1. CsAuPbTe2 (Cmme): r²SCAN (remark: without LO-TO splitting) ω_max(Γ) 189 cm-1
2. CsRbHOCl (P1), +0.75% biaxial strain in the (001) plane: HSE06 (remark: doubtful: the cell may not be fully relaxed; without LO-TO splitting) ω_max(Γ) 3859 cm-1
3. Ti3Au (P4/mmm, tetragonal), on the lattice of Ti3Cu: r²SCAN (remark: without LO-TO splitting) ω_max(Γ) 321 cm-1
4. La2Ge2Se (R-3m, rhombohedral), at 8 GPa: PET-OMAD-S (machine-learned potential) (remark: without LO-TO splitting) ω_max(Γ) 239 cm-1
5. CaAgZn2 (R3m, rhombohedral): PBEsol (remark: without LO-TO splitting) ω_max(Γ) 199 cm-1
6. In2GaN2As (P3m1, trigonal): LDA (remark: without LO-TO splitting) ω_max(Γ) 596 cm-1
7. CsLaSe2 (R-3m): PBEsol (remark: without LO-TO splitting) ω_max(Γ) 161 cm-1
8. W5Nb3 (P-4m2, tetragonal): PBEsol (remark: without LO-TO splitting) ω_max(Γ) 262 cm-1